{"compound": "an O vacancy holding one H in amorphous In-Ga-Sn-Zn oxide (In:Ga:Sn:Zn = 2:1:1:2)", "system": "Fermi level at the conduction band minimum, against ½O2 and ½H2", "method": "HSE06", "remark": "a learned potential made the glass; not checked against measurements", "root-mean-square deviation of the formation energy from its site average, charge +1 [eV]": 0.48}
{"compound": "interstitial Cl in amorphous Ga-Zn oxide (Ga:Zn = 1:1)", "system": "Fermi level at the conduction band minimum, against ½Cl2", "method": "DD-PBE0", "remark": "a learned potential made the glass; not checked against measurements", "root-mean-square deviation of the formation energy from its site average, charge -1 [eV]": 0.54}
{"compound": "F_O in amorphous In-Zn oxide (In:Zn = 1:1)", "system": "EF at the CBM, chemical potentials referenced to ½F₂ and ½O₂", "method": "HSE06", "remark": "a learned potential made the glass; not checked against measurements; some sites trap no further electrons", "root-mean-square deviation of the formation energy from its site average, charge +1 [eV]": 0.30}
{"compound": "Cl on O's site in amorphous Ga-Zn oxide (Ga:Zn = 2:1)", "system": "Fermi level at the conduction band minimum, against ½Cl2 and ½O2", "method": "HSE06 (relaxed in HSE06)", "remark": "a learned potential made the glass; not checked against measurements", "root-mean-square deviation of the formation energy from its site average, charge +1 [eV]": 0.55}
{"compound": "Cl on O's site in amorphous In-Zn oxide (In:Zn = 2:1)", "system": "Fermi level at the conduction band minimum, against ½Cl2 and ½O2", "method": "HISS", "remark": "a learned potential made the glass; not checked against measurements; some sites trap no further electrons", "root-mean-square deviation of the formation energy from its site average, charge +1 [eV]": 0.47}
{"compound": "an O vacancy holding one H in amorphous SnO2", "system": "Fermi level at the conduction band minimum, against ½O2 and ½H2", "method": "HSE06 (relaxed in HSE06)", "remark": "a learned potential made the glass; not checked against measurements", "root-mean-square deviation of the formation energy from its site average, charge +1 [eV]": 0.46}
{"compound": "hydrogen interstitial (H_i) in amorphous Ga-Sn oxide with Ga:Sn = 1:1", "system": "Fermi energy at EC, chemical potential set by ½H₂", "method": "HSE06", "remark": "a learned potential made the glass; not checked against measurements", "root-mean-square deviation of the formation energy from its site average, charge +1 [eV]": 0.18, "standard deviation of the formation energy over sites in charge state -1 (only hydride configurations counted for charge -1) [eV]": 0.35}
{"compound": "hydrogen interstitial (H_i) in amorphous In-Sn oxide with In:Sn = 9:1", "system": "Fermi energy at EC, chemical potential set by ½H₂", "method": "DD-PBE0", "remark": "a learned potential made the glass; not checked against measurements; some of its traps are shallow in r2SCAN, and may ionise in a larger cell", "root-mean-square deviation of the formation energy from its site average, charge -1 [eV]": 0.55}
{"compound": "oxygen vacancy in amorphous indium–tantalum oxide (In:Ta atomic ratio 5:1)", "system": "Fermi energy at EC, chemical potential set by ½O₂", "method": "r2SCAN", "remark": "a learned potential made the glass; not checked against measurements; single trapped electrons weren't searched, and may be lower in hybrids", "root-mean-square deviation of the formation energy from its site average, charge +2 [eV]": 0.79}